formula & space group & theory & remark & magnetic moment [Bohr magnetons per atom] \\
\hline
Be₅N₂O₂ & P4̄m2, no. 115 & PBE & - & 0.00 \\
BeC₄Sc₃ & Immm, no. 71 & r²SCAN & - & 0.00 \\
BeO₃Si & Aem2, no. 39 & HSE06 & - & 0.00 \\
B₃Ir₃Ru₄ & P6₃mc, no. 186 & r²SCAN & - & 0.00 \\
Fe₆Ge₄KLi₂ & P6/mmm, no. 191 & r²SCAN & - & 0.00 \\
Nb10C7 & C2/m & r²SCAN & - & 0.00 \\
K₂O₂ (dipotassium peroxide) & Cmce, no. 64 & PBE & - & 0.00 \\
Cu₈PbSn & Cmcm, no. 63 & r²SCAN & - & 0.00 \\
BPt₄Rh₄ & I4/mmm, no. 139 & PBE & - & 0.00 \\
LuMn₄Y & F4̄3m, no. 216 & r²SCAN & - & 0.00 \\
Cr₂O₈UW & P2, no. 3 & r²SCAN & the magnetic order is undecided & 0.67 \\
Cu₈K₂S₇ & Imm2, no. 44 & r²SCAN & - & 0.00 \\
LiCoAlF6 & P312 & r2SCAN+U & - & 0.00 \\
Sc6NiSbTe & P-6 & PBE & - & 0.15 \\
Cs2YF6 & Fm-3m & r²SCAN & - & 0.11 \\
CoO₂ (cobalt(IV) oxide) & P6̄2c, no. 190 & r2SCAN+U & - & 0.00 \\
YIrPtSi2 & P4/nmm & r²SCAN & - & 0.00 \\
PbHfO₃ (lead hafnium oxide) & Cmcm, no. 63 & r2SCAN+rVV10 & - & 0.00 \\
Hf2GeH & I4/mcm & r²SCAN & - & 0.00 \\
OH3Cl & R3m & PBE & - & 0.00 \\
PbTa2S2 & P-3m1 & r2SCAN+rVV10 & - & 0.00 \\
AcNbO₄ & P2/c, no. 13 & r²SCAN & - & 0.00 \\
LuVO3 & Pnma & r²SCAN & - & 0.40 \\
LiLa2MnO6 & P21/c & r2SCAN+U & - & 0.20 \\